Calculated properties

Formula & Symmetry & System & Theory & Remark & net magnetic moment μ [Bohr magnetons per atom] \\
\hline
double perovskite Ba2CoMoO6 & - & - & optB88-vdW+SOC & - & 0.13 \\
orthorhombic Al2 B2 Mn3 & Cmmm & ferromagnetic & TASK & - & 1.13 \\
Cs2Eu2PAs & P4mm & - & DFT-r2SCAN & - & 2.33 \\
Ba3Tb2O5Cl2 & I4/mmm & - & DFT-r2SCAN & - & 1.00 \\
NiGaF6 & R-3 & spins alternating (10-11) planes & DFT-PBEsol & - & 0.00 \\
O'3-sodium nickel dioxide & - & - & r2SCAN+rVV10 & - & 0.25 \\
Hf3VS8 & R-3m & - & rev-vdW-DF2+SOC & doubtful & 0.08 \\
tetragonal Au3 Mn2 & I4/mmm & under biaxial strain of +2% in the (001) plane & DFT (LDA) & - & 1.56 \\
trigonal Ag3 Co5 & P3m1 & ferromagnetic & vdW-DF & - & 1.02 \\
orthorhombic Cr3 Rh13 & Amm2 & - & DFT-r2SCAN & doubtful & 0.28 \\
Mn6WFe & Amm2 & - & DFT-PBEsol & doubtful & 0.81 \\
cubic double perovskite Sr$_{2}$CrNbO$_{6}$ & - & ferromagnetic (001) planes stacked antiferromagnetically & mTASK & - & 0.00 \\
L10 MnNi & - & - & AM05 & - & 0.00 \\
hexagonal Co6 Ge1 Ni1 & P-6m2 & under biaxial strain of +0.75% in the (0001) plane & DFT (LDA) & - & 1.08 \\
orthorhombic Mn2 Ni3 Pd3 & Pmmm & - & GAM & - & 1.36 \\
rhombohedral Bi1 Cl6 V1 & R-3 & +2% uniaxial deformation along [0001] & DFT-r2SCAN & - & 0.25 \\
tetragonal Cu3 Ti2 & I4/mmm & under biaxial strain of +1% in the (001) plane & DFT-r2SCAN & - & 0.27 \\
orthorhombic Co2 Ge2 Pd1 Pt1 & Amm2 & at 3 gigapascals & HSE12s & - & 0.00 \\
monoclinic Au3 Co2 Cu5 Fe2 & Cm & biaxially strained by -1.5% in the (001) plane, cell otherwise fixed & DFT-PBEsol & - & 0.73 \\
tetragonal Ag3 Co3 Cu1 Rh1 & P-4m2 & biaxially strained by -2.25% in the (110) plane, cell otherwise fixed & DFT-r2SCAN & - & 0.83 \\
cubic Co4 Nb1 Ru1 & F-43m & - & DFT (LDA) & - & 0.57 \\
SbNiF6 & R-3 & at 3 GPa & BLYP+SOC & - & 0.15 \\
cubic Ni7 Si1 & Fm-3m & +1.2% uniaxial deformation along [111] & DFT-PBEsol & - & 0.33 \\
GdSn3 & P4/mmm & -1.5% uniaxial strain along [110], other dimensions held & DFT-PBEsol & - & 0.00 \\
rhombohedral Cr1 N5 V1 W3 & R3m & at 4.5 gigapascals & DFT-PBEsol & not the ground state & 0.28 \\
Ruddlesden–Popper SRO327 & I4/mmm & under biaxial strain of -1% in the (110) plane & DFT-HSE06 & - & 0.33 \\
cubic Co4 Mn1 Ti1 & F-43m & under biaxial strain of +3% in the (001) plane & LDA (VWN) & - & 1.29 \\
monoclinic Co1 Li1 Na1 S2 & Cm & - & r2SCAN+rVV10 & - & 0.00 \\
hexagonal Co1 Fe1 Ni2 Pt2 & P-6m2 & at 4 gigapascals & DFT-PBEsol & - & 1.13 \\
tetragonal Cd1 Mn1 P1 Sr1 & P4/nmm & keeping the SrMnZnP lattice & DFT-HSE06 & - & 1.15 \\
tetragonal Al2 Fe1 Hg1 Rh4 & P4/mmm & - & DFT-PBEsol & - & 0.55 \\
trigonal Mo3 S2 Se4 Te2 Ti1 & P3m1 & - & r2SCAN+D3(BJ) & - & 0.10 \\